First-principles data

Q: What does r²SCAN give for CaNi3ZnAl (space group P2/m)?
A: The average QTAIM charge of Ca is 1.36 e, the average QTAIM charge of Ni is -0.86 e, the average QTAIM charge of Zn is -0.29 e and the average QTAIM charge of Al is 1.51 e.

Task: estimate the r²SCAN result for NpHgLiO₅ (space group C2/c, monoclinic).
Answer: average QTAIM charge of Li 0.91 e, average QTAIM charge of Hg 1.05 e, average QTAIM charge of Np 2.97 e and average QTAIM charge of O -0.99 e